Calculated properties

crystal	space group	case	theory	remark	result
CN adsorbed on the Ru(0001) surface precovered with 9.8 × 10^14 O atoms/cm²	-	1.02 nm² cell	rev-vdW-DF2	this method missed its lab check on clean surfaces	ΔE_form with CH4, NH3 and H2 gases as the energy reference 2.80 eV; adsorption energy difference from the bare surface (positive if weaker) 1.11 eV
SiHCl on the Si-terminated (111) surface of NiSi2	-	-	r2SCAN+rVV10//rev-vdW-DF2	the same calculation in rev-vdW-DF2 missed its lab check	ΔE_form with SiH4, HCl and H2 gases as the energy reference -1.17 eV
oxidation of the Si–Si bond in the silicon cluster model SiH2(SiH3)-SiH3 by ClO⁻ in aqueous solution	-	3 further explicit waters, etchant at 1 mol/L, multistep oxidation	PBE0-D3(BJ)/SMD//B3LYP-D4	this method missed its lab check; the change with temperature is unreliable	log10 of the Eyring rate constant per bond (s⁻¹) at 80 °C and 1 M etchant 3.2
the aqueous cleavage of the Si-N bond of Si(NH2)2(OH)-NHSiH3 (a cluster model of silicon nitride) by H2F3⁻	-	3 further explicit waters, etchant at 1 mol/L, associative path	LC-ωPBE-D3(BJ)/SMD//B3LYP-D4	this method missed its lab check; the change with temperature is unreliable; probably overstates the barrier, as another protonated group would leave first; ωB97M-V's Si-N barriers are far below those from measured etch rates	log10 of the Eyring rate constant per bond (s⁻¹) at 80 °C and 1 M etchant 5.8
c-CH2CH2CH2CH2CH2CH2 adsorbed on TiSi(210) with Si termination (cell axes b < c < a)	-	-	r2SCAN+rVV10//rev-vdW-DF2	the same calculation in rev-vdW-DF2 missed its lab check on binding energies	harmonic Gibbs free energy of adsorption at 10 Pa and 200 °C 0.52 eV; harmonic Gibbs free energy of adsorption at 10 Pa and 300 °C 0.75 eV; harmonic Gibbs free energy of adsorption at 10 Pa and 400 °C 0.97 eV
the reaction RhO(CH2CHCHCH2)* → RhO* + CH2CHCHCH2* on Rh(111)	-	-	rev-vdW-DF2	this method missed its lab check; close to its periodic image, so may depend on the cell's size	transition-state energy relative to the adsorbed reactant 0.53 eV
La/Sc co-substituted Sr3Ti2O7 (Ruddlesden-Popper phase, 1 La replacing Sr and 1 Sc replacing Ti in 2 f.u.)	-	lowest arrangement found, stress-free, space group P1	HSE06 on r2SCAN+rVV10 geometries	not checked against measurements	calculated bandgap 3.3 eV
gaseous Sn(MeCp)2	-	-	PBE0-D3(BJ)	-	molecular dipole 0.25 D; ε_HOMO -5.98 eV; calculated HOMO-LUMO separation 5.21 eV; ZPE correction to the electronic energy 580.7 kJ mol⁻¹; standard molar entropy at 298 K 489 J/(mol K); harmonic IR peak position of the most intense band 778 cm^-1
excess Al atom in non-crystalline Zn2SiO4	-	charge +3, mean over cells' lowest sites	r²SCAN	this method missed its lab check; a learned potential made the glass	separation of the aluminum atom from its closest neighbor 1.74 Å
H-passivated Si(110) with a single H bonded to every outermost Si atom	-	reaction BuSH → SBu* + H* (by S-H scission, opening one of the surface's Si-Si bonds; BuSH = butanethiol), 1.25 nm² cell, gas at 10 Pa	transition-state theory on rev-vdW-DF2//r2SCAN+rVV10	this method missed its lab check on sticking probabilities	log10(k/s⁻¹) from the adsorbed state at 250 °C -3.4
Au-for-Mo substitution in a freestanding 2H-phase MoTe2 monolayer	-	-	HSE06	the defect holds the carrier little better than the perfect sheet does; such values missed their lab check	E(−1/−2) - E_VBM 1.69 eV; E_CBM - E(−1/−2) -0.12 eV; vacuum-referenced (-1/-2) charge transition level -3.52 eV
famatinite-type Cu3AsSe4	-	r2SCAN structure	LAK + Boltzmann transport with a constant relaxation time	the same calculation in r2SCAN missed its lab check on Hall coefficients for a constant mean free path; a component's sign depends on the scattering that is assumed	ordinary Hall coefficient for B ∥ a and ωcτ ≪ 1 at 295 K (RH < 0 for electrons) -0.555 ×10⁻¹⁰ m³/C; weak-field ordinary Hall constant at 295 K for a c-axis field (positive if hole-like) -11.8 ×10⁻¹⁰ m³/C; directionally averaged low-field Hall coefficient R0 at T = 295 K -4.31 ×10⁻¹⁰ m³/C
NiAl	Pm-3m	step along [010] on the Al-ended (100) surface, unreconstructed, one layer high, from the vicinal (401) surface with terraces 11.4 Å wide, lowest-energy edge termination in PBEsol at midway chemical potentials, whose least coordinated atom is Al with 8 neighbours, with 0.5 fewer Al atoms per period than the crystal and its terraces would have, for the Ni atom with 10 neighbours within 2.98 Å	PBEsol	-	outward displacement from the bulk position normal to the vicinal surface -0.12 Å; mean signed deviation of bond lengths from their bulk values -2.6 %; εd − EF (occupied states only) -2.14 eV
aqueous half-reaction [VO2Cl(H2O)3] + e⁻ ⇌ [VOCl(OH)2(H2O)]⁻ + H2O	-	-	ωB97M-V/SMD//B3LYP-D4 with 12 explicit outer waters	the method's mean absolute error on like measurements is 0.19 V	E°_red (vs. SHE) 0.94 V
the gas-phase reaction HfCpCl3 + SiH(OSiH3)3 → Hf(Si(OSiH3)3)CpCl2 + HCl	-	second reactant: a molecular model of a hydride; surface modeled: silica	transition-state theory with Eckart tunneling on r2SCAN-D4//ωB97X-D3(BJ)	not checked against measurements; another of the model's groups binds in the highest saddle, which may lie too low	log10 rate constant (cm3 molecule-1 s-1, 100 °C, high-P limit) -45.8; log10 rate constant (cm3 molecule-1 s-1, 200 °C, high-P limit) -39.7; log10 rate constant (cm3 molecule-1 s-1, 300 °C, high-P limit) -35.6; log10 rate constant (cm3 molecule-1 s-1, 400 °C, high-P limit) -32.8
Cl-for-O substitution in amorphous In-Ga oxide with 1 In to every 2 Ga	-	at an O site originally bonded to Ga at 1.94 Å, Ga at 1.97 Å, In at 2.19 Å	HSE06 (relaxed in HSE06)	a learned potential made the glass; not checked against measurements; one site in one model	energy of reaction of ½Cl2 with the oxygen vacancy of charge 0 to give a filled site of charge +1 (Fermi level at the bottom of the conduction band, negative if energetically favourable) -2.37 eV; energy of reaction of ½Cl2 with the oxygen vacancy of charge +2 to give a filled site of charge +1 (Fermi level at the bottom of the conduction band, negative if energetically favourable) -1.69 eV
α-cristobalite SiO2(101) with 4.9 F per nm²	-	etch step (*O)2SiF2 + CHF3(g) → (*O)SiF3 + *OCHF2 (CHF3 breaking the Si-O back bond; once the site has reacted with 1 HF), 1.63 nm² cell	r2SCAN+rVV10	charges from the smooth valence density	net Bader charge on the atoms originating from the gas at the transition state -0.05 e; sum of the Bader charges of the atoms from the gas phase (products adsorbed) -0.25 e
V–Rb pair (neutral atoms, isolated)	-	lowest electronic state found, relative to the separate atoms	scalar-relativistic ωB97M-V	not checked against measurements	E_int at R = 2 Å 2.296 eV; E_int at R = 2.2 Å 1.064 eV; E_int at R = 2.4 Å 0.236 eV; E_int at R = 2.6 Å -0.278 eV; E_int at R = 2.8 Å -0.586 eV
an extra Mg atom in amorphous SiOₓ with x = 1.5	-	charge 0, mean over cells	r²SCAN	the glass is a bond-switching model	N↑ − N↓ in the initial state of migration 0 μ_B; closest-atom distance from Mg at the starting site for migration 1.90 Å; initial-state strain energy of the glass matrix for migration 6.59 eV
NH2/NH-terminated amorphous Si3N4 (4.3 NH2/nm², 4.3 NH/nm²)	-	reaction N-H* + Ru(EtCp)2 → N-Ru(EtCp)* + EtCpH (Ru(EtCp)2 = bis(ethylcyclopentadienyl)ruthenium) at a full inhibitor layer of acetylacetone (enol) (bound by Hacac + NH2* → C5H7O2* + NH3; 3.4 per nm²), less one molecule per cell,, 1.16 nm² cell, gas at 10 Pa	transition-state theory on ωB97M-V//r2SCAN+rVV10	not checked against measurements; its edge-sharing tetrahedra may be unusually reactive; one patch of a glass that a learned potential made; the slab has a lower form; with estimated vibrations	log10(net TOF / s⁻¹) at 150 °C, without competing reactions -33.4; log10(net TOF / s⁻¹) at 250 °C, without competing reactions -27.3; log10(net TOF / s⁻¹) at 350 °C, without competing reactions -23.2
ferroelectric orthorhombic (Pca2_1) Hf0.5Zr0.5O2 with 3.12% uncompensated oxygen vacancies (per O site)	-	(001) film at 0% biaxial strain, one quasi-random Hf16Zr16O62 cell, single domain, axis 1 the long one and 3 along the polarization as counted from fluorite	r2SCAN+rVV10	not checked against measurements	effective d33 of a film clamped by its substrate, along the film normal -5.23 pm/V
bare monoclinic HfO2(001)	-	surface Hf atom (bonded to 4 O, and to Cl of the adsorbate; 0.5 Å below the adsorbate-free surface's top heavy atom) beside reacted MoO2Cl2 (split into ClMoO2 (on Hf and O) and Cl (on Hf)), coverage 0.95 per nm²	PBEsol ΔSCF on r2SCAN+rVV10 geometries	its lab check passed, but had no case like this; the surface is metastable, as it has a lower form; other products may be lower; less sure for a transition metal in a compound	EB(Hf 4f7/2) − EB(substrate Hf 4f7/2) 0.19 eV
bond scission of adsorbed CH3C(CH3)OH that gives CH3C(CH3)O* and H* on cobalt (0001)	-	-	RPBE//rev-vdW-DF2	-	transition-state energy relative to the adsorbed reactant 0.77 eV
cubic RuAl	Pm-3m	unsupported nanowire of diameter 1.33 nm with its axis along [111], made, 54 atoms per repeat, as Al27Ru27, 300 K, current along the wire, by projection on atomic spheres	r²SCAN	magnetic here, unlike the bulk, perhaps spuriously; functionals differ widely on its moments; the k-mesh may miscount a channel	ballistic conductance projected onto the under-coordinated atoms, normalised to the total 64.0 %
InAs	F-43m	slip by 1/2[1-10] on (110)	r²SCAN	-	slip vector magnitude 4.320 Å
monoclinic As2Se3	P21/c	interstitial O	DD-RSH-CAM	-	closest oxygen–selenium distance, charge state 0 1.77 Å; closest oxygen–arsenic distance, charge state -2 1.74 Å
zinc-blende SiGe	-	silicon–germanium divacancy (V(Si)–V(Ge)), an ordered alloy, charge -1, spin 1/2, about C1 symmetry, nucleus: Si with 4 Ge at 2.39 to 2.43 Å, 5.88 Å from the atom with the most spin	HSE06	the ground state is unsure; sensitive to the k-mesh; the isotropic part lacks core polarization	smallest-magnitude principal value of the ²⁹Si hyperfine tensor -20.6 MHz; ²⁹Si A-tensor principal component of second-largest magnitude -21.7 MHz; largest-magnitude principal value of the ²⁹Si hyperfine tensor -39.4 MHz
gaseous Al(NEt2)2	-	name: bis(diethylamido)aluminium	ωB97M-V without VV10//ωB97X-D3(BJ)	-	magnitude of the dipole moment 0.46 D
Ag_5 on clean TiN(100)	-	lowest heaped or upright form	r2SCAN+rVV10	-	shortest Ag-Ag bond length in the cluster 2.67 Å; shortest bond length to surface N 2.54 Å; sum of the Bader charges of the cluster atoms -0.47 e; total Hirshfeld spin moment of the cluster 0.0 μ_B; cluster adhesion energy referenced to the unrelaxed gas-phase cluster in its supported shape (positive means bound) 4.56 eV
Si3Ge (P-4m2) with Sn on 3.12% of the Ge sites (3.8×10²⁰ cm⁻³)	-	ordered alloy, periodic array of neutral dopants, at the undoped r2SCAN lattice, no spin-orbit coupling	r²SCAN	not checked against measurements	energy of the conduction valley at 0.33 of the way from Γ to Z relative to the band edge (undoped host) 0.189 eV; change on doping in the energy of the conduction valley at 0.33 of the way from Γ to Z relative to the band edge 0.005 eV
Pca2_1 HfO2(001) ferroelectric capacitor with Si-terminated MoSi2(001) electrodes under short-circuit boundary conditions	-	8 cation planes thick, tetragonal MoSi2 strained to fit the film, abrupt single-domain model, polarization counted from cubic fluorite	LDA on r2SCAN+rVV10 geometries	not checked against measurements	internal electric field along the film normal (positive along the polarization) 3.5 MV/cm
gas-phase dissociative electron attachment e⁻ + MoCp2H → MoCpH + Cp⁻	-	-	PBE0-D3(BJ)//ωB97X-D3(BJ)	not checked against measurements; a ground state's spin is unsure	thermochemical threshold Eth(0 K) 3.16 eV